Computed values

amorphous InGaZnO4 generated with a cooling rate of 270 K/ps, O atom (bonded to 3 In and 1 Ga; 3.22 Å from the defect) at interstitial H (charge +1; as a hydroxyl; nearest metals In at 2.7 Å, Zn at 2.8 Å, In at 2.8 Å, In at 3.1 Å and In at 3.1 Å)
functional: LAK on r2SCAN geometries
remark: such values missed their lab check; a learned potential made the glass; includes a lasting rearrangement of the glass
quadrupole coupling C_Q of ¹⁷O: -3.19 MHz